Computed values

Calculations on a free-standing (111) film of 5 cation layers cut from polar orthorhombic (Pca21) ZrO2 (polar axis c, with 3 NH3 taken up on each face per 46 Å² cell) with LDA on r²SCAN+rVV10 geometries (remark: not checked against measurements) yield a parent-crystal ΔE vs. bulk monoclinic (P21/c) of 40.1 meV per cation.